Simulation summary

Compound  Symmetry  Case  Method  Remark  Relative energy E$_{rel}$ (reference: C2/m structure) [meV atom⁻¹]
GeO$_{2}$  Fm-3m  -  GGA-PBEsol  doubtful: two programs disagree under PBEsol  529.2
SbS2  C2/m  started as C2  PET-OMAD-S (machine-learned potential)  doubtful: it includes the strain energy of another functional's geometry  -0.15
B2 CoFe  Pm-3m  -  GGA-PBEsol  doubtful  -121.2
Cs$_{3}$RhF$_{6}$  R-3  -  r²SCAN  -  0.24
AsS2  P63/mmc  -  RPA@r2SCAN  doubtful: it includes the strain energy of another functional's geometry  414.0
KCl$_{2}$  Fm-3m  -  LDA  doubtful: it includes the strain energy of another functional's geometry  370.1
CaIrO3-type Ga$_{2}$O$_{3}$  -  -  GGA-PBEsol  -  254.8
SbSe$_{2}$  Pa-3  -  HSE06+D3(BJ)  doubtful: it includes the strain energy of another functional's geometry  267.9